Computed values

crystal, system, functional, "d_Cl-Si (new bond, product) [angstrom]"
"α-cristobalite SiO2(101), θ(F) = 4.9 nm⁻²", "ligand transfer F* + AlCl3 → Cl* + AlFCl2, which hands Cl to a top Si atom (originally bonded to 3 O and 1 F), 1.63 nm² cell", r²SCAN+rVV10, 2.01